Compound	Space group	System	Functional	Remark	Result
tetragonal RhCoNiAl3	P4mm	substitutional platinum on the rhodium site, 1 out of 4	SCAN+rVV10	doubtful	net spin moment of the cell 3.572 μB
β-Sr2SiO4	-	substitutional silver on the silicon site, 1 out of 4	r²SCAN+D3(BJ)	-	net spin moment of the cell 3 μB; largest spin moment on one atom 0.615 μB
monoclinic SrCuTaS4	P2_1/m	substitutional magnesium on the copper site, 1 out of 4	TASK	-	net spin moment of the cell 1 μB; largest spin moment on one atom 0.665 μB
rhombohedral Al4C3	R-3m	Cu substituting for Al (site 2 of 2), 1 in 16	GAM	doubtful: the moment doesn't fit the electron count, so bands are partly filled on this k-mesh	net spin moment of the cell 0.583 μB; largest spin moment on one atom 0.108 μB